| Formula | Symmetry | Theory | Atomic volume [A^3/atom] |
|---|---|---|---|
| sodium lithium indium selenide NaLiIn2Se4 | I-4 | DFT-LDA | 27.1 |